Computed values

1. Ta0.25Nb1.75O5 [C2/c], random alloy: DFT (r2SCAN) E_f -2.91 eV per atom
2. AlN, N-site C next to N-site S: hybrid DFT (HSE06) (remark: shallow levels aren't counted) most positive stable charge state 2 e, minimum stable charge 0 e
3. tetragonal Ca₃Ag₂Zn [P4/mmm, #123], (103) face, Ca₃Ag₂Zn termination above Ca₃Ag₂Zn: DFT (r2SCAN) E_surf 0.68 J m-2
4. ferroelectric orthorhombic HfO₂, Hf-site In: hybrid DFT (HSE06) (remark: the host may rearrange around In_Hf(+1); shallow levels aren't counted) most positive stable charge state 1 e
5. zinc-blende Ge₀.₅Si₀.₅, Ge-site Pd: r²SCAN with HSE06 band edges (remark: further charges may be stable) number of unpaired electrons (q = 0) 0.00, number of unpaired electrons (q = -1) 1, number of unpaired electrons (q = -2) 0.00
6. monoclinic ordered CuInSe₁.₅S₀.₅ [C2, #5], S-site N, optimal growth conditions for forming the defect: r²SCAN with HSE06 band edges energy of formation for net charge 0 with the electron chemical potential at the VBM 3.05 eV, energy of formation for net charge -1 with the electron chemical potential at the VBM 3.09 eV
7. tetragonal HoNiB₄ [I4/mmm, #139], (111) face, 3 B termination above 4 B: DFT (r2SCAN) mean in-plane tensile surface stress 1.4 N/m
8. tetragonal SrGaAlS₄ [P4/nbm, #125], Al-site Si, optimal growth conditions for forming the defect: r²SCAN with HSE06 band edges (remark: further charges may be stable) energy of formation for net charge +1 with the electron chemical potential at the VBM -2.19 eV, energy of formation for net charge -1 with the electron chemical potential at the VBM 4.74 eV
9. monoclinic VSiO₃ [C2/c, #15], (010) face, VO₂ termination above VSi₂O₂, from the bulk band edges: hybrid DFT (HSE06) ionization potential 4.63 eV
10. δ-NbN, dilute solid solution of rhodium: DFT (r2SCAN) (remark: it replaces N) enthalpy of dissolution per solute atom at saturation 3.21 eV, ΔV 13.2 Å³ per solute atom
11. cubic ZnBe₃Te₄ [P4̄3m, #215], Zn antisite on the Te site: r²SCAN with HSE06 band edges (1−/2−) thermodynamic transition level above the valence band edge 2.50 eV, (1−/2−) thermodynamic transition level below the conduction band edge 0.22 eV
12. hexagonal Ca₂CuZn₂P₃ [P6₃/mmc, #194], paired Cu-on-Zn and Zn-on-Cu antisites, charge: 0: DFT (r2SCAN) energy cost of swapping two nearby atoms 0.47 eV